Computed values

According to HSE06 ΔSCF on r2SCAN geometries, an O atom (neighbours Zn at 1.84 Å (which has 3 O), Zn at 1.98 Å (4 O), Zn at 2.00 Å (4 O), Zn at 2.02 Å (4 O); 3.3 Å from the defect) at an O vacancy (charge +2; the missing O was bonded to 4 Zn; nearest metals Zn at 2.4 Å, Zn at 2.5 Å, Zn at 2.7 Å, Zn at 2.8 Å and Zn at 3.2 Å) in non-crystalline Ga-Zn oxide of metal composition Ga:Zn = 1:2 (remark: not checked against measurements; a learned potential made the glass; without the cell's charged background, about 0.2 eV higher per unit of positive charge) has an O 1s BE shift vs. mean O BE of the defect-free film of 0.51 eV.